First-principles data

When CsAcMo2O8 [I4/m] is calculated with DFT-r2SCAN, the density is 5.13 g/cm³, the energy above competing phases is 6 meV/atom and the cohesive energy is 5.80 eV/atom.

When TiP2 [Pnma] is calculated with DFT-r2SCAN, the density is 4.28 g/cm³, the cohesive energy is 4.70 eV/atom and the states at Fermi level is 0.20 per eV per atom. When TiP2 (phase not stated) is measured, the density is 4.272 g/cm³ (X-ray).

When MgSb2O6 [P-31m] is calculated with DFT-r2SCAN, the density is 5.75 g/cm³, the energy above competing phases is 72 meV/atom and the cohesive energy is 4.53 eV/atom. Experimentally, MgSb2O6 (bystromite, P42/mnm) has a density of 5.7 g/cm³ (natural mineral).

We ran DFT-r2SCAN on Zr2Si2AsTe [P4/nmm] and found that its density is 5.91 g/cm³, its energy above competing phases is 31 meV/atom, its cohesive energy is 5.17 eV/atom and its states at Fermi level is 0.24 per eV per atom.

We ran rev-vdW-DF2 on TaSeS [P3m1] and found that its density is 7.78 g/cm³, its energy above competing phases is 30 meV/atom and its states at Fermi level is 0.58 per eV per atom.

We ran r2SCAN+rVV10 on Cs4S7 [P1] and found that its density is 3.38 g/cm³, its energy above competing phases is 22 meV/atom and its cohesive energy is 3.16 eV/atom.

We ran DFT-PBEsol on TiMoRu2P2 [P21/m] and found that its density is 8.45 g/cm³ and its states at Fermi level is 0.67 per eV per atom.

When TlAlO2 [Pna2_1] is calculated with DFT-r2SCAN, the density is 7.24 g/cm³, the energy above competing phases is -11 meV/atom and the cohesive energy is 5.16 eV/atom.

When Mn3Ni4Sb3 [I-4m2] is calculated with DFT-r2SCAN, the density is 8.06 g/cm³, the energy above competing phases is 52 meV/atom, the cohesive energy is 3.89 eV/atom and the states at Fermi level is 0.41 per eV per atom.

We ran DFT-PBE on CsSr4Ge5 [Cmcm] and found that its density is 4.41 g/cm³, its energy above competing phases is 30 meV/atom, its cohesive energy is 3.10 eV/atom and its states at Fermi level is 0.36 per eV per atom.

We ran DFT-PBE on Ca3Au4 [Immm] and found that its density is 8.59 g/cm³, its energy above competing phases is 17 meV/atom, its cohesive energy is 3.33 eV/atom and its states at Fermi level is 0.42 per eV per atom.

We ran r2SCAN+rVV10 on KPdAs [P4/nmm] and found that its density is 5.11 g/cm³, its energy above competing phases is 70 meV/atom, its cohesive energy is 3.27 eV/atom and its states at Fermi level is 0.71 per eV per atom.